DFT results

compound, symmetry, case, theory, result
Zr5Pb3Sn, P63/mcm, -, DFT (r2SCAN), calculated electronic band gap 0.00 eV
ordered Sr0.75Ca0.25O, "Pm-3m, No. 221", -, hybrid DFT (HSE06), calculated direct gap E_g^dir 4.86 eV
HgCdSeS, R3m, -, G0W0 from r²SCAN (with r²SCAN's spin-orbit coupling added), minimum vertical band gap from one-shot GW with spin-orbit coupling 0.59 eV; calculated G0W0+SOC direct–fundamental gap difference 0.00 eV
Sr3Al2N4, "Pnna, No. 52", temperature: 300, hybrid DFT (HSE06), "lattice thermal conductivity along the c axis at 300 K (BTE, HSE06) 2.54 W/(m·K)"